DFT results

[r²SCAN] monoclinic ZrO₂, pair made of Al at the Zr position and La at the Zr position, defect charge of -2: Bader effective charge of an individual O atom at a distance of 3.1 Å from the defect center = -1.42 e, Bader effective charge of an individual O atom at a distance of 3.2 Å from the defect center = -1.35 e, mean Bader charge on 2 O atoms at 3.3 Å from the defect centre = -1.29 e, q_Bader(O) for one atom 3.4 Å from the defect center (lower of 2 distinct values at this distance) = -1.43 e, net Bader charge of one oxygen atom located 3.4 Å from the center of the defect, for the higher-valued of 2 kinds of site there = -1.29 e, Bader effective charge of an individual O atom at a distance of 3.8 Å from the defect center = -1.42 e
[r²SCAN on r²SCAN+rVV10 geometries] amorphous HfO₂ surface with F at an areal density of 6.7 atoms/nm², O atom (bonded to H and O, and to Hf of the surface; donating an H bond to F; one of 2 alike) of intact adsorbed H2O2, areal coverage of 0.84 per square nanometer (remark: one small patch, and a learned potential made the glass; the surface is metastable, as it has a lower form; a bond of the surface opens; less sure, as electrons probably drifted into a level that the hole pulls down): QTAIM charge of O in the presence of the core hole, including the hole's charge = -0.45 e, screening electrons gained by the adsorbate with the core hole (Bader count, which overstates charge transfer) = 0.38
[r²SCAN on r²SCAN+rVV10 geometries] (101)-oriented α-cristobalite SiO₂ with a single-silanol surface concentration of 4.9 × 10¹⁴ cm⁻², surface O atom (bonded to H and Si, and to Mn of the adsorbate; level with the adsorbate-free surface's top heavy atom) beside the adsorbed product of the step O-Mn(EtCp)* + HCOOH → O-Mn(O2CH)* + EtCpH (earlier: Mn(EtCp)2 binds at O-H and loses EtCp as EtCpH), areal coverage of 0.61 per square nanometer (remark: the product may have lower forms): initial-state Bader charge of O (no core hole) = -1.46 e, QTAIM charge of O in the presence of the core hole, including the hole's charge = -0.86 e